DFT results

## monoclinic Ti3Nb3Ni4Si6 [Cm], no spin
DFT (r2SCAN) results
heat of formation: -0.8 eV per atom

## CuScO2:Mg ([Mg] = 10^19.6 cm⁻³, growth temperature 600 °C, anion share 0.6, Cu share 1)
HSE06 defect energies in mass-action equilibrium results
thermodynamic supersaturation: 0.251 eV

## ZrC (B1) with the C-richness parameter set to 1
PBE (five facets) results
exposure percentage of the dominant crystal planes: 99.9 %
mean surface stress ⟨f⟩: 2.78 N/m

## BiMoO4Cl [C2/m]
HSE06+D3 results
theoretical minimum direct band gap: 3.60 eV
D_calc: 6.14 g cm⁻³
decomposition energy ΔE_d (compound minus competing phases): 61 meV atom⁻¹